Computed values

1. MoO6Re (P4/mmm, tetragonal), (001) biaxial strain, ε = +0.8%: PET-OMat-S (machine-learned potential) energy relative to the unstrained cell 3.158 meV/atom, mean in-plane stress, positive in tension 4.508 GPa
2. Mg2CdHg3O6 (R3), +2% biaxial strain in the (0001) plane: HSE06+D3(BJ) (remark: doubtful: it includes the strain energy of another functional's geometry) energy relative to the unstrained cell 6.492 meV/atom